We ran DFT (PBEsol) on Mn2GaAlSn2 (P4mm) and found that its average DOS within approximately ±0.2 eV of the Fermi level is 0.551 states/eV per atom, its degree of spin polarisation around E_F is -2.79 % and its maximum atom-resolved spin moment is 2.213 μ_B.
When β1-NiZn is calculated with DFT (PBE), the average DOS within approximately ±0.2 eV of the Fermi level is 0.310 states/eV per atom, the mean Fermi speed is 7.539 10⁵ m/s, the modulus of rigidity (Hill average) is 60.99 GPa, the isotropic Young's modulus in the Voigt–Reuss–Hill (VRH) scheme is 160.8 GPa, the elastic constant C11 is 224.9 GPa and the elastic constant C12 is 83.92 GPa.
When ordered NbAs₀.₂₅P₀.₇₅ (C2) is calculated with revTPSS, the average DOS within approximately ±0.2 eV of the Fermi level is 0.124 states/eV per atom.
We ran DFT (PBEsol) on ordered CdSe₀.₅Te₀.₅ (P4/mmm) (at 1.5 GPa) and found that its average DOS within approximately ±0.2 eV of the Fermi level is 0.366 states/eV per atom and its mean Fermi speed is 5.029 10⁵ m/s.
When a sheet of HfTi2Se5Te is calculated with DFT (PBEsol), the average DOS within approximately ±0.2 eV of the Fermi level is 0.284 states/eV per atom.
We ran rSCAN on MnP-type tungsten phosphide (Pnma) and found that its average DOS within approximately ±0.2 eV of the Fermi level is 0.395 states/eV per atom.
We ran DFT (PBEsol) on TiTa₄VC₄ (C2/m) and found that its average DOS within approximately ±0.2 eV of the Fermi level is 0.254 states/eV per atom.
We ran DFT (PBE) on Li₂PbNAs (P4/mmm) and found that its average DOS within approximately ±0.2 eV of the Fermi level is 0.574 states/eV per atom, its modulus of rigidity (Hill average) is 29.23 GPa, its isotropic Young's modulus in the Voigt–Reuss–Hill (VRH) scheme is 75.50 GPa, its elastic constant C11 is 106.7 GPa, its elastic constant C12 is 47.97 GPa and its elastic constant C13 is 28.28 GPa.
When Pb₂Ti₂P₃Cl₃ (P6̄m2) is calculated with DFT (PBE), the average DOS within approximately ±0.2 eV of the Fermi level is 0.389 states/eV per atom.
When InGa2Sb2As (P3m1) (+0.5% biaxial strain in the (11-20) plane) is calculated with DFT (PBEsol), the average DOS within approximately ±0.2 eV of the Fermi level is 0.086 states/eV per atom, the strain energy is 0.393 meV/atom and the average in-plane normal stress (+ tensile, − compressive) is 0.480 GPa.
We ran DFT (PBEsol) on MoRuN₂ (P6₃/mmc) and found that its average DOS within approximately ±0.2 eV of the Fermi level is 0.701 states/eV per atom.
When VWN2 (Imm2) (-3% uniaxial strain along [100], other dimensions held) is calculated with DFT (PBEsol), the average DOS within approximately ±0.2 eV of the Fermi level is 0.465 states/eV per atom, the mean Fermi speed is 4.444 10⁵ m/s, the strain energy is 20.05 meV/atom and the uniaxial normal stress (compression negative) is -24.12 GPa.